Calculated properties

Compound & Space group & Case & Method & Remark & Substitution energy E_sub [eV] \\
\hline
Al6Y & P4/nbm & point defect La_Y, 1/4 substitution & r2SCAN+D3(BJ) & doubtful: it includes the strain energy of another functional's geometry & -0.07 \\